Computed values

We ran DFT-PBEsol on TiHfTe4 (space group Imm2, #44) and found that its density of states within about 0.4 eV of the Fermi level is 0.617 states/eV per atom, its shear modulus (Hill average) is 26.73 GPa, its Young's modulus (Hill average) is 64.80 GPa, its highest zone-centre vibration of the computed cell is 205.0 cm⁻¹, its Poisson's ratio (Hill average) is 0.212 and its longitudinal speed of sound in a polycrystal is 3.164 km/s.